At the r2SCANh, of the electrons alone, at long wavelengths level, HoTa3O9 [P21/m, no. 11] shows a linear birefringence of 0.093 and an index of refraction (n) of 2.149. According to r2SCAN meta-GGA, orthorhombic perovskite CdSnO3 has a high-frequency dielectric constant ε∞ (r2SCAN) of 4.59. According to r2SCAN+U, with HSE06's ε∞, Gd7Ti8O26 [P1, no. 1] has a low-frequency dielectric constant of 42.9. At the r2SCAN+rVV10 level, Zn3WN4 (120) [Pmn21, no. 31] shows a surface energy per unit area of 1.31 J m⁻². At the r2SCAN meta-GGA level, Y4SbSe3 [I4/mmm, no. 139] shows a lowest of the three principal plasma energies of 5.03 eV, a second-largest principal plasma energy ħω_p as a fraction of the largest of 1, an α_sol (flat surface) of 45 %, a daylight transmittance at a film thickness of 10 nm of 79 %, a Q_LSP (−ε′/ε″) at 633 nm of 0.28 and a power reflection coefficient at 633 nm of 27 %. According to Meep, on r2SCAN with the gap of VASP's r2SCAN, Sr2Ca2Bi2O [I4/mmm] (gap: own, wavelength: 248, period: 100, width: 30, height: 150) has a WGP extinction ratio at λ = 248 nm of 30.7 dB and a transmittance of the wire-grid polarizer at 248 nm of 44 %. At the Meep, on r2SCAN with the gap of HSE06 level, BiWAsO6 [Amm2, no. 38] shows a WGP extinction ratio at λ = 248 nm of 7.5 dB and a transmittance of the wire-grid polarizer at 248 nm of 76 %. According to r2SCAN meta-GGA, Cu4Al [P213] has a modulus of rigidity of 56 GPa and a Young's modulus of 148 GPa.